Calculated properties

At the B2GP-PLYP-D3(BJ)//ωB97X-D3(BJ) level, the gas-phase dissociative ionization e⁻ + AlH2(NEt2) → AlH2⁺ + NEt2 + 2 e⁻ (remark: not checked against measurements) shows a 0 K thermochemical limit for the reaction of 11.08 eV.

At the ωB97M-V/C-PCM//B3LYP-D4 level, F⁻-induced scission of the Ge-H bond of Ge(GeH$_{3}$)$_{3}$-H (a Ge model cluster) in water (1 M etchant, +3 explicit H2O, direct reaction, no adduct formed) (remark: this method missed its lab check) shows a complexation free energy at 25 °C (reactant complex minus separated reactants) of 46.2 kJ/mol, a Gibbs free energy of activation for Ge–F bond formation, Ge–H bond cleavage and H transfer at 25 °C relative to the separated reactants of 177.0 kJ/mol and a relative free energy of the product complex (PC) at 25 °C, with the sum of the isolated reactants set to zero of 62.4 kJ/mol.

At the HISS level, Au substituting for Ga in GaN (spin-polarized, total moment 2 μB at charge state 0 and 1 μB at charge state -1) (remark: such barriers missed their lab check, and real ones can be far lower) shows a nonradiative electron capture barrier in the Marcus approximation, charge state 0 before capture of 1.62 eV and a non-radiative hole-capture barrier by Marcus theory, starting from charge state -1 of 0.89 eV.

According to ωB97M-V//ωB97X-D3(BJ), the gas-phase dissociative electron attachment e⁻ + SiMeI3 → SiI3 + CH3⁻ (remark: not checked against measurements) has a 0 K thermochemical limit for the reaction of 3.65 eV.